Calculated properties

We ran r2SCAN on TaAu3 in P4/nmm, tetragonal and found that its ρ is 18.14 g/cm^3, its mean nearest-neighbour distance is 2.853 Å, its lattice parameter a is 3.471 Å, its unit-cell edge length c is 11.73 Å and its mean bond length between the Ta site and its 9 nearest neighbours is 2.864 Å. When Hf6Nb2CrIn3 in Cmmm, orthorhombic is calculated with LDA (remark: doubtful: it includes the strain energy of another functional's geometry), the formation energy referenced to the P4/mmm phases of Hf2CrIn and Hf2NbIn is 17.13 meV/atom. When LiRhS2 in P-3m1, trigonal is calculated with PBEsol, the theoretical minimum direct energy gap is 0.991 eV. We ran rVV10 on MoTlOCl4 in C2, monoclinic and found that its cell volume per atom is 23.9 A^3/atom. We ran PBEsol on TaAl in P-6m2 and found that its Debye characteristic temperature from elastic data is 395.5 K. When CuAlO2 in I-42d is calculated with PBEsol, the formation energy is -1.89 eV atom⁻¹. When CdB2O4 in Cccm, orthorhombic ([100] axis strained uniaxially by +1.6%) is calculated with PBEsol, the static ε_r is 11.3. We ran HSE06 on TiIrRhIn in I-4m2 (-0.5% biaxial strain in the (001) plane) and found that its near-Fermi-level density of states (DOS, window half-width ≈ 0.2 eV) is 0.230 states/eV per atom, its ⟨v_F⟩ is 8.025 10⁵ m/s, its ΔE vs. the undeformed cell is 0.727 meV/atom and its ⟨σ_∥⟩ (tension positive) is -1.562 GPa.